disodium sulfite (Na<sub>2</sub>SO<sub>3</sub>) (space group P-3) was studied in r2SCAN0, where its calculated band gap equals 7.6 eV.